Simulation summary

BaSbF5 [Pbcm], window: 120 400; r²SCAN+rVV10 (remark: with a line 81% as strong at 399 cm⁻¹); Raman shift of the strongest line from 120 to 400 cm⁻¹: 374 1/cm
La2Sn2O7 [P-1]; r2SCAN (remark: with a line 85% as strong at 292 cm⁻¹); Raman shift of the strongest line from 120 to 400 cm⁻¹: 319 1/cm